formula	case	method	remark	IE of occupied level 13, numbered from the top with degenerate levels merged [eV]	IE of occupied level 14, numbered from the top with degenerate levels merged [eV]	IE of occupied level 15, numbered from the top with degenerate levels merged [eV]	IE of occupied level 16, numbered from the top with degenerate levels merged [eV]	IE of occupied level 17, numbered from the top with degenerate levels merged [eV]	IE of occupied level 18, numbered from the top with degenerate levels merged [eV]
gaseous Rh(OMe)2	name: dimethoxorhodium	G0W0@ωB97X-D3(BJ)//ωB97X-D3(BJ)	not checked against measurements	15.6	16.3	16.5	16.8	22.3	30.9
gaseous NbCl5(py)	name: pentachloro(pyridine)niobium	G0W0@ωB97X-D3(BJ)//ωB97X-D3(BJ)	not checked against measurements	14.0	14.9	15.5	15.8	17.0	17.2